Y-doped m-HfO2 (P21/c), 6.25 cat% Y, with 1.56% compensating O vacancies, clamped to the polar phase's (111) plane at +2% biaxial strain, in its own lowest orientation, one quasi-random Hf30Y2O63 cell
functional: r2SCAN+rVV10
average Bader charge of Y: 2.23 e
average Bader charge of Hf: 2.72 e
average Bader charge of O: -1.36 e

pristine Ru(0001), reaction RuO4 → RuO3* + O* at a full inhibitor layer of butylphosphonic acid (bound by BuPO3H2 → PC4H10O3* + ½ H2; 5.7 per nm²), 1.57 nm² cell
functional: r2SCAN+rVV10
remark: not checked against measurements; from a constrained structure, not a true saddle; includes a rearrangement of the surface; the inhibitors move aside, over an unknown barrier; the reference layer relaxed to a lower form; the top may be a constrained point on the way into the layer
apparent activation energy relative to the separated reactants: 0.93 eV
ΔETS, inhibited minus uninhibited surface, each at its best site: 6.20 eV

nitrogen incorporated in place of oxygen in an amorphous oxide of In, Ga and Zn in the atomic ratio 2:1:2, at an O site originally bonded to Ga at 1.90 Å, In at 2.04 Å, In at 2.11 Å, Fermi level at the conduction band minimum, against ½N2 and ½O2
functional: HISS
remark: a learned potential made the glass; not checked against measurements, and a related check on crystals missed; a single hole may be bound too weakly; one site in one model
ΔEf (charge 0): 4.86 eV

MoCl4 adsorbed on Mo(110) precovered with 8.0 Cl per nm², 1.12 nm² cell
functional: RPBE//rev-vdW-DF2
remark: the same calculation in rev-vdW-DF2 missed its lab check on clean surfaces; the layer rearranges into a higher form than its reference, and a lower one may exist; an adsorbed state may be short-lived
adsorption energy E_ads (negative = bound): 2.38 eV

amorphous InGaZnO4 with 6.9 OH per nm², C atom (bonded to H and 2 C; one of 4 alike) of intact adsorbed InCp, coverage 0.86 per nm²
functional: PBEsol ΔSCF on r2SCAN+rVV10 geometries
remark: its lab check passed, but had no case like this; one small patch, and a learned potential made the glass; the surface is metastable, as it has a lower form; partly dissociated, with a bond stretched by over 18%
C 1s BE (vs. E_vac of the adsorbate-free surface, one-point calibration to experiment): 288.54 eV

silicon, interstitial S diffusion, path: the lowest for long-range travel, charge 0
functional: r²SCAN
activation energy for migration: 1.43 eV

indium gallium oxide (amorphous, 1 In per 1 Ga), Ga atom (bonded to 6 O; 2.77 Å from the defect) at interstitial H (charge +1; as a hydroxyl; nearest metals Ga at 2.4 Å, In at 2.7 Å, Ga at 2.8 Å, In at 2.9 Å and In at 3.1 Å)
functional: HSE06 on r2SCAN geometries
remark: such values missed their lab check; a learned potential made the glass; includes a lasting rearrangement of the glass
NQCC C_Q for Ga-71: -25.7 MHz

germanium (No. 227), in uniaxial strain normal to (100), lateral lattice held
functional: RPBE
remark: not checked against measurements
ideal strength with lateral strains fixed at zero (first peak in true stress): 13.8 GPa
engineering tensile strain at peak stress: 33 %

gaseous LaH, name: lanthanum monohydride
functional: ωB97M-V//ωB97X-D3(BJ)
La 5d component of the MO hosting the attached electron after geometry relaxation of the anion: 83 %
La 6s component of the MO hosting the attached electron after geometry relaxation of the anion: 9 %
share of the attached electron's orbital in the relaxed anion not accounted for by the isolated atoms' occupied shells: 8 %
rms radius of the added electron's orbital at the anion equilibrium geometry: 2.0 Å

gaseous Cr(acac)3, name: tris(acetylacetonato)chromium
functional: ωB97M-V//ωB97X-D3(BJ)
remark: a ground state's spin is unsure; spin-contaminated
ΔE for cation relaxation from the neutral equilibrium structure: -0.37 eV
E(anion, optimized) − E(anion, neutral geometry): -0.23 eV

rutile magnesium fluoride, substitutional As impurity at the Mg site (As_Mg)
functional: HSE
remark: this charge state isn't settled
minimum As–F interatomic distance in charge state +3: 1.73 Å
distance of the As atom from the lattice site, charge +3: 0.00 Å
minimum As–F interatomic distance in charge state +1: 2.01 Å
distance of the As atom from the lattice site, charge +1: 0.01 Å
minimum As–F interatomic distance in charge state 0: 2.06 Å
distance of the As atom from the lattice site, charge 0: 0.00 Å

the aqueous conversion of [NbO(C2H3O2)(OH)2(H2O)] (distorted octahedral, singlet, ligand bound by 2 carboxyl O) to [NbO(C2H3O2)(OH)2] (square pyramidal, singlet, ligand bound by 2 carboxyl O), balanced by liquid water; ligand, in any protonation state: acetate
functional: PBE0-D3(BJ)/SMD//B3LYP-D4 with no outer waters
remark: not checked against measurements
standard free energy change ΔG° at 25 °C: 5.2 kJ mol⁻¹

wurtzite AlN (P63mc), Zr on Al's site, charge +1, atom: N with 3 Al at 1.89 to 1.91 Å and 1 Zr at 2.04 Å, 2.0 Å from the defect
functional: r2SCAN ΔSCF
remark: such values missed their lab check
binding-energy shift of the N 1s photoemission peak from its position in the defect-free material: 0.54 eV
initial-state term of ΔEB(N 1s) (defective minus perfect crystal): 0.75 eV
final-state term of the N 1s CLS (referenced to the defect-free bulk): -0.21 eV

gallium nitride, substitutional Li impurity at the Ga site (Li_Ga), charge +1, spin 3/2, about Cs symmetry, nucleus: Ga with 4 N at 1.92 to 1.96 Å, 3.84 Å from the atom with the most spin, mean of 3 alike
functional: r2SCAN on HSE06 geometries
remark: a lower, rearranged state exists; the ground state is unsure; the isotropic part lacks core polarization; in a test radical the isotropic part was over 25% off the all-electron value
⁶⁹Ga isotropic hyperfine coupling: -19.0 MHz
anisotropic part (A∥ − a_iso)/2 of the ⁶⁹Ga hyperfine interaction: 0.71 MHz

CH3CHO* → CH3CO* + H* on Co/Si-terminated CoSi2(110)
functional: optB88-vdW//rev-vdW-DF2
remark: not checked against measurements
reaction energy at infinite separation of the adsorbed species: 0.47 eV

monoclinic hafnium oxide (No. 14), C interstitial (C_i), net spin 1 μB at charge +3 and 0 μB at charge +2, in a metastable form at charge +2
functional: DD-r2SCAN
remark: one charge is never the lowest (negative U)
mass-weighted displacement ΔQ between charge states +3 and +2: 3.29 amu^½ Å
ΔR_max between charge states +3 and +2: 0.31 Å

a-SiO2 with 4.1 F atoms/nm², etch step (*O)2SiF2 + HCl(g) → (*O)SiClF2 + *OH (HCl breaking the Si-O back bond), at the Si that starts bonded to F at 1.56, F at 1.58, O at 1.60 and O at 1.61 Å, whose 1.61 Å bond breaks, 1.45 nm² cell
functional: RPBE//r2SCAN+rVV10
remark: not checked against measurements; one patch of a glass that a learned potential made; one site of one small amorphous model; the surface is metastable, as it has a lower form
binding energy of the reactant to the surface (negative if bound): 0.11 eV
reaction energy from separated reactants to product: 0.56 eV
reaction energy E_rxn of product formation at the best site located, referenced to infinitely separated reactants: 0.10 eV

formation of the HfCl(OH)2⁺/OH⁻ ion pair in electron collisions with free HfCl(OH)3 molecules
functional: ωB97M-V//ωB97X-D3(BJ)
remark: not checked against measurements
thermochemical threshold at 0 K: 10.87 eV

Si3N4/GaN(1-100), Ga atom (bonded to 1 H at 1.54 Å and 3 N at 1.97 to 2.00 Å; 0.7 Å into the GaN from the interface) in a stack
functional: r2SCAN ΔSCF on HSE06 geometries
remark: atoms' shifts narrowly missed their lab check; one small model of the interface
Ga 2p binding energy shift relative to the average inside the GaN layer: -0.21 eV

neutral Sn atom interacting with a neutral Hf atom in vacuum, lowest electronic state found, head-on collision, by centre-of-mass energy
functional: scalar-relativistic r2SCAN
remark: not checked against measurements; lacks spin-orbit coupling, which matters here
classical turning point at 1 eV: 2.064 Å
classical turning point at 3 eV: 1.966 Å
classical turning point at 10 eV: 1.771 Å
classical turning point at 30 eV: 1.528 Å
classical turning point at 100 eV: 1.237 Å

dissociation of WSCl4 into WCl4 and S in the gas phase
functional: r2SCAN-D4//ωB97X-D3(BJ)
remark: not checked against measurements
bond dissociation energy D_0: 4.27 eV

disordered RuO2 layer on Ru(0001), with 3.8 OH per nm² (a model of ruthenium's native oxide), tricarbonyl(trimethylenemethane)ruthenium adsorbed on a full inhibitor layer of aniline (bound by aniline + OH* → C6H6N* + H2O; 3.8 per nm²), less one molecule per cell,, 1.57 nm² cell
functional: r2SCAN+rVV10
remark: one patch of a glass that a learned potential made
shortest adsorbate–surface H–O distance (H of the adsorbate, O of the surface): 2.30 Å
vertical distance of the precursor's Ru above the undisturbed layer's highest heavy atom: -0.7 Å
net Bader charge of the adsorbed molecule: -0.02 e

the gas-phase dissociative electron attachment e⁻ + PtF2 → PtF + F⁻
functional: PBE0-D3(BJ)//ωB97X-D3(BJ)
remark: not checked against measurements
thermochemical threshold at 0 K: 1.29 eV

C_3≡Si• defect near the interface of SiO2 on the polar faces of 4H-SiC, 0.8 Å into the 4H-SiC from interface 1, the Si face, (0001), of 4H-SiC against SiO2, total charge 0, reaction: Si-H + HCl → Si-Cl + H2
functional: HSE
remark: one path at one site in one model; not checked against measurements
IS energy vs. isolated neutral passivated site + HCl(g): 0.66 eV
TS energy vs. isolated neutral passivated site + HCl(g): 2.21 eV
energy of the final state with respect to the neutral passivated site alone and a free HCl molecule: 0.93 eV
E(separated products) − E(separated reactants): 0.78 eV